First-principles data

| formula | space group | functional | remark | formation energy [eV/atom] |
|---|---|---|---|---|
| Pd2AuNiSn4 | P-3m1 | LAK | doubtful: it includes the strain energy of another functional's geometry | -0.15 |
| YNi2Sb | P63/mmc | HSE06 | doubtful: it includes the strain energy of another functional's geometry | -0.71 |
| BaFeCoP2O8 | R3 | PBEsol | - | -2.18 |
| Ir7In | Fm-3m | BLYP | - | 0.05 |
| Sr2Co3O5 | Immm | BEEF-vdW | doubtful: it includes the strain energy of another functional's geometry | -1.55 |
| Mg3Nb2Se8 | C2/m | r²SCAN-L | doubtful: it includes the strain energy of another functional's geometry | -0.94 |
| Pb3Ag2Zn2P4 | P-3m1 | PET-OMat-S (machine-learned potential) | - | 0.00 |
| Cs2TeCl4I2 | I4/m | r2SCAN | - | -1.37 |
| AgAu3Bi4O8 | R-3m | BLYP | doubtful: it includes the strain energy of another functional's geometry | -0.76 |
| NaLiRaSnTe4 | I-4 | HSE06 | - | -1.02 |
| Ni2CuIn4 | R-3m | HSE06 | - | -0.08 |
| Ba2Ca2Sb2Se | I4/mmm | PBEsol | - | -1.29 |
| SrAu2P2 | I4/mmm | PET-OMat-S (machine-learned potential) | - | -0.46 |
| Zn4Pb3SiAs8 | C2 | mBEEF | doubtful: it includes the strain energy of another functional's geometry | -0.12 |
| Hg2NI | P63/mmc | r2SCAN | - | 0.16 |
| InB3N2Sb2 | Pmm2 | rev-vdW-DF2 | - | 0.88 |
| Sc4SbS2 | Cmcm | PBEsol | - | -1.52 |
| TaVSn2Se8 | P-1 | rVV10 | - | -0.46 |
| Ac2OH4 | R-3m | TM | - | -1.27 |
| Li2LuMnSe4 | P2/m | r2SCAN | - | -1.44 |
| Ag2SbOF5 | Imm2 | SOGGA | - | -1.51 |
| MgLaCu2 | Fm-3m | PET-OMat-S (machine-learned potential) | - | -0.16 |
| SrAu2SiS4 | I222 | AM05 | doubtful: it includes the strain energy of another functional's geometry | -0.76 |
| FeCo3Au3 | R3m | r2SCAN | doubtful: it includes the strain energy of another functional's geometry | 0.25 |
| LaLuBi2 | P4/mmm | PBEsol | - | -0.86 |
| BiPb2NbO6 | Amm2 | PBEsol | - | -1.71 |
| Zr5Ga2C3 | R-3m | HSE06 | - | -0.93 |
| PbMgSeTe | Pmn21 | HSE06 | - | -0.85 |
| Co2WGe3 | P-4m2 | SCAN | doubtful: it includes the strain energy of another functional's geometry | -0.14 |
| Ba3CaTe4 | P4/mmm | MS2 | doubtful: it includes the strain energy of another functional's geometry | -1.81 |
| V3S5Se | P3m1 | rev-vdW-DF2 | - | -0.99 |
| IrNi3Si2 | P-6m2 | PBEsol | - | -0.51 |